DFT results

Within mBEEF, La2Pt4GaAl3 (P-4m2, No. 115) is found to have a mean atomic volume of 19 Å3/atom.
Within r²SCAN, TiRuNi3In3 (Amm2, No. 38) is found to have a formation energy from the elements of -0.2 eV atom⁻¹.